[PBE0-D3(BJ)] gas-phase reaction ZrCl3(NC4H8) → ZrCl3 + NC4H8, NC4H8: pyrrolidino (remark: not checked against measurements): bond dissociation enthalpy at 298 K = 359.6 kJ/mol, reaction entropy at 298 K and 1 bar = 168 J/(mol K)
[ωB97M(2)//PBE0-D3(BJ)] gas-phase reaction GeHI3 → GeI3 + H: bond dissociation enthalpy at 298 K = 299.1 kJ/mol
[PBE0-D3(BJ)] gas-phase reaction AsMe2(SiH3) → AsMe2 + SiH3: bond dissociation enthalpy at 298 K = 259.1 kJ/mol, reaction entropy at 298 K and 1 bar = 159 J/(mol K)
[ωB97M(2)//PBE0-D3(BJ)] gas-phase reaction Y(SiMe3)3 → Y(SiMe3)2 + SiMe3 (remark: not checked against measurements): bond dissociation enthalpy at 298 K = 221.4 kJ/mol
[ωB97M-V//PBE0-D3(BJ)] gas-phase reaction AlCl(NMe2)2 → AlCl(NMe2) + NMe2 (remark: not checked against measurements): bond dissociation enthalpy at 298 K = 388.5 kJ/mol, Gibbs energy of reaction at 298 K and 1 bar = 331 kJ/mol, Gibbs energy of reaction at 500 K and 1 bar = 291 kJ/mol, Gibbs energy of reaction at 700 K and 1 bar = 252 kJ/mol
[r2SCAN-D4//PBE0-D3(BJ)] the gas-phase reaction MnCp(CO)2(OH2) → MnCp(CO)(OH2) + CO (remark: this method missed its lab check; a ground state's spin is unsure): bond dissociation enthalpy at 298 K = 216.4 kJ/mol
[CCSD(T)//PBE0-D3(BJ)] gas-phase reaction AlH2Me → AlH2 + Me (remark: not checked against measurements): bond dissociation enthalpy at 298 K = 341.9 kJ/mol
[PBE0-D3(BJ)] gas-phase reaction Si(CH2SiMe3)Cl3 → SiCl3 + CH2SiMe3: bond dissociation enthalpy at 298 K = 383.8 kJ/mol, reaction entropy at 298 K and 1 bar = 204 J/(mol K)
[ωB97M-V//PBE0-D3(BJ)] gas-phase reaction PbCl3 → PbCl2 + Cl: bond dissociation enthalpy at 298 K = 105.1 kJ/mol, Gibbs energy of reaction at 298 K and 1 bar = 70 kJ/mol, Gibbs energy of reaction at 500 K and 1 bar = 44 kJ/mol, Gibbs energy of reaction at 700 K and 1 bar = 18 kJ/mol
[CCSD(T)//PBE0-D3(BJ)] gas-phase reaction YCp2(vinyl) → YCp2 + vinyl (remark: not checked against measurements; the program warned about an electronic state): bond dissociation enthalpy at 298 K = 345.9 kJ/mol
[ωB97M-V//PBE0-D3(BJ)] gas-phase reaction TaCl5(thf) → TaCl5 + THF, thf: tetrahydrofuran (remark: not checked against measurements): bond dissociation enthalpy at 298 K = 106.4 kJ/mol, Gibbs energy of reaction at 298 K and 1 bar = 54 kJ/mol, Gibbs energy of reaction at 500 K and 1 bar = 18 kJ/mol, Gibbs energy of reaction at 700 K and 1 bar = -16 kJ/mol
[r2SCAN-D4//PBE0-D3(BJ)] gas-phase reaction TiCl2(OiPr)2 → TiCl(OiPr)2 + Cl: bond dissociation enthalpy at 298 K = 434.2 kJ/mol